[DFT-HSE06] TaAu2 (P6/mmm): lowest Γ-point phonon frequency excluding acoustic modes (imaginary reported as negative) = 44.10 1/cm
[DFT-r2SCAN] Rb2K3AgO2Te (Pmm2): lowest Γ-point phonon frequency excluding acoustic modes (imaginary reported as negative) = 52.50 1/cm, average ε∞ = 3.214, directionally averaged long-wavelength refractive index = 1.793